* MnRhCoZn (F-43m), (1 1 0) surface plane, film 4.1 angstroms in thickness: PBEsol work function 4.60 eV
* Pd2Cu7 (P-31m), (11-20) surface, 9.0 Å film: r²SCAN+SOC work function 4.66 eV